Simulation summary

* Ru(0001) clean surface, reaction OMe* → O* + CH3* (ligand's decomposition on a metal; following MeOH → OMe* + H), 1.01 nm² cell: RPBE//r²SCAN+rVV10 (remark: not checked against measurements) E_rxn -0.62 eV, reaction energy into the product at the optimal site identified -0.74 eV